Computed values

At the r2SCAN+U+rVV10 level, AuTiF6 (space group P-1) shows a principal EFG component Vzz at the Au site of -26.7 ×10²¹ V/m², an asymmetry parameter of the electric field gradient at Au of 0.10, an unsigned quadrupole coupling constant (QCC) of Au of 353 MHz and a position of the highest-frequency peak in the gold NQR spectrum of 177 MHz. At the r2SCAN+rVV10 level, La4AuO4I3 (space group Amm2) shows a principal EFG component Vzz at the Au site of -6.61 ×10²¹ V/m², an asymmetry parameter of the electric field gradient at Au of 0.26, an unsigned quadrupole coupling constant (QCC) of Au of 87.4 MHz and a position of the highest-frequency peak in the gold NQR spectrum of 44.2 MHz. At the DFT-r2SCAN level, tetragonal Y2MgIr (space group P4/mmm, no. 123) shows a principal EFG component Vzz at the Ir site of -4.40 ×10²¹ V/m², an asymmetry parameter of the electric field gradient at Ir of 0.00, an unsigned quadrupole coupling constant (QCC) of Ir of 86.8 MHz and a position of the highest-frequency peak in the iridium NQR spectrum of 43.4 MHz. At the DFT-r2SCAN level, PtCu3Au (space group C2/c) shows a principal EFG component Vzz at the Pt site of -6.67 ×10²¹ V/m², an asymmetry parameter of the electric field gradient at Pt of 0.98, a principal EFG component Vzz at the Au site of -13.4 ×10²¹ V/m², an asymmetry parameter of the electric field gradient at Au of 0.79, an unsigned quadrupole coupling constant (QCC) of Au of 177 MHz and a position of the highest-frequency peak in the gold NQR spectrum of 97.2 MHz. According to DFT-r2SCAN, tetragonal LaNiAuAl2 (space group P4/nmm, no. 129) has a principal EFG component Vzz at the Au site of 5.21 ×10²¹ V/m², an asymmetry parameter of the electric field gradient at Au of 0.00, an unsigned quadrupole coupling constant (QCC) of Au of 69.0 MHz and a position of the highest-frequency peak in the gold NQR spectrum of 34.5 MHz. According to DFT-r2SCAN, hexagonal PrAuSn (space group P63/mmc, no. 194) has a principal EFG component Vzz at the Au site of 32.2 ×10²¹ V/m², an asymmetry parameter of the electric field gradient at Au of 0.00, an unsigned quadrupole coupling constant (QCC) of Au of 426 MHz and a position of the highest-frequency peak in the gold NQR spectrum of 213 MHz. According to DFT-r2SCAN, tetragonal Y2Pt2Au (space group P4/mbm, no. 127) has a principal EFG component Vzz at the Pt site of 24.6 ×10²¹ V/m², an asymmetry parameter of the electric field gradient at Pt of 0.22, a principal EFG component Vzz at the Au site of 27.7 ×10²¹ V/m² and an asymmetry parameter of the electric field gradient at Au of 0.00. At the DFT-r2SCAN level, ScRhIr2B2 (space group Cmmm) shows a principal EFG component Vzz at the Ir site of -8.32 ×10²¹ V/m², an asymmetry parameter of the electric field gradient at Ir of 0.97, an unsigned quadrupole coupling constant (QCC) of Ir of 164 MHz, a position of the highest-frequency peak in the iridium NQR spectrum of 94.1 MHz and an asymmetry parameter of the electric field gradient at B of 0.06. According to DFT-r2SCAN, CaLaPtSi3 (space group Fmmm) has a principal EFG component Vzz at the Pt site of 43.5 ×10²¹ V/m² and an asymmetry parameter of the electric field gradient at Pt of 0.04. At the DFT-r2SCAN level, monoclinic Sr5Ir2Zn5 (space group C2/m, no. 12) shows a principal EFG component Vzz at the Ir site of 13.7 ×10²¹ V/m², an asymmetry parameter of the electric field gradient at Ir of 0.18, an unsigned quadrupole coupling constant (QCC) of Ir of 269 MHz and a position of the highest-frequency peak in the iridium NQR spectrum of 135 MHz. At the DFT-r2SCAN level, monoclinic La6YAl2 (space group C2/m, no. 12) shows a principal EFG component Vzz at the Y site of 4.21 ×10²¹ V/m², an asymmetry parameter of the electric field gradient at Y of 0.15, a principal EFG component Vzz at the Al site of 1.13 ×10²¹ V/m², an asymmetry parameter of the electric field gradient at Al of 0.26, an unsigned quadrupole coupling constant (QCC) of Al of 4.00 MHz and a position of the highest-frequency peak in the aluminum NQR spectrum of 1.18 MHz. According to r2SCAN+rVV10, tetragonal BaPt2Bi2 (space group I4/mmm, no. 139) has a principal EFG component Vzz at the Pt site of -7.10 ×10²¹ V/m² and an asymmetry parameter of the electric field gradient at Pt of 0.00. At the DFT-r2SCAN level, RhIr4 (space group I4/m) shows a principal EFG component Vzz at the Ir site of -0.98 ×10²¹ V/m², an asymmetry parameter of the electric field gradient at Ir of 0.16, an unsigned quadrupole coupling constant (QCC) of Ir of 19.3 MHz and a position of the highest-frequency peak in the iridium NQR spectrum of 9.71 MHz. According to DFT-r2SCAN, TaFeIr2 (space group P4/mmm) has a principal EFG component Vzz at the Ir site of 14.1 ×10²¹ V/m², an asymmetry parameter of the electric field gradient at Ir of 0.29, an unsigned quadrupole coupling constant (QCC) of Ir of 278 MHz and a position of the highest-frequency peak in the iridium NQR spectrum of 141 MHz. According to r2SCAN+rVV10, monoclinic Ni2IrTe6 (space group C2/m, no. 12) has a principal EFG component Vzz at the Ir site of 10.6 ×10²¹ V/m², an asymmetry parameter of the electric field gradient at Ir of 0.36, an unsigned quadrupole coupling constant (QCC) of Ir of 208 MHz and a position of the highest-frequency peak in the iridium NQR spectrum of 106 MHz. At the r2SCAN+U level, Sr2CuOsO6 (space group I4/m) shows a principal EFG component Vzz at the Os site of -11.0 ×10²¹ V/m², an asymmetry parameter of the electric field gradient at Os of 0.00, an unsigned quadrupole coupling constant (QCC) of Os of 228 MHz and a position of the highest-frequency peak in the osmium NQR spectrum of 114 MHz. At the DFT-r2SCAN level, monoclinic La8IrCu2 (space group C2/m, no. 12) shows a principal EFG component Vzz at the Ir site of -9.85 ×10²¹ V/m², an asymmetry parameter of the electric field gradient at Ir of 0.56, an unsigned quadrupole coupling constant (QCC) of Ir of 194 MHz and a position of the highest-frequency peak in the iridium NQR spectrum of 102 MHz. According to DFT-r2SCAN, tetragonal AuZn4 (space group I4/m, no. 87) has a principal EFG component Vzz at the Au site of 4.67 ×10²¹ V/m², an asymmetry parameter of the electric field gradient at Au of 0.00, an unsigned quadrupole coupling constant (QCC) of Au of 61.7 MHz and a position of the highest-frequency peak in the gold NQR spectrum of 30.9 MHz. According to DFT-r2SCAN, tetragonal Sr5Pt2Ag (space group I4/mcm, no. 140) has a principal EFG component Vzz at the Pt site of -16.2 ×10²¹ V/m² and an asymmetry parameter of the electric field gradient at Pt of 0.02. According to DFT-r2SCAN, Mg3Ir (space group P63cm) has a principal EFG component Vzz at the Ir site of -4.41 ×10²¹ V/m², an asymmetry parameter of the electric field gradient at Ir of 0.49, an unsigned quadrupole coupling constant (QCC) of Ir of 87.1 MHz and a position of the highest-frequency peak in the iridium NQR spectrum of 45.2 MHz. According to DFT-r2SCAN, hexagonal Zr3NiIrAuAl3 (space group P-6, no. 174) has a principal EFG component Vzz at the Au site of 19.4 ×10²¹ V/m², an asymmetry parameter of the electric field gradient at Au of 0.00, an unsigned quadrupole coupling constant (QCC) of Au of 257 MHz and a position of the highest-frequency peak in the gold NQR spectrum of 128 MHz. According to DFT-r2SCAN, SrPtIrO6 (space group P312) has a principal EFG component Vzz at the Ir site of 11.9 ×10²¹ V/m² and an asymmetry parameter of the electric field gradient at Ir of 0.00. At the DFT-r2SCAN level, orthorhombic Ta2RhPt (space group Cmmm, no. 65) shows a principal EFG component Vzz at the Pt site of 14.3 ×10²¹ V/m² and an asymmetry parameter of the electric field gradient at Pt of 0.91. According to DFT-r2SCAN, La2NbPt3Ge4 (space group P-4m2) has a principal EFG component Vzz at the Nb site of 0.52 ×10²¹ V/m².